DFT results

At the r2SCAN meta-GGA level, bulk Ge (Fd-3m) containing Ti_Ge defects at a site fraction of 1.56% (6.8×10²⁰ cm⁻³) (neutral dopants on a regular lattice, r2SCAN cell of the dopant-free crystal, SOC off, L valley used for the CBM) (remark: not checked against measurements) shows a center of the conduction-band Ti d level relative to the valence band edge of 0.940 eV, an energy above the valence band edge of the bottom of the conduction-band Ti d level of 0.58 eV, a top of the Ti d states in the conduction band, measured from the valence band maximum of 2.01 eV, an occupied fraction of the conduction-band titanium d level of 0.0 % and a Ti weight (Ti d level in CB) of 60 %.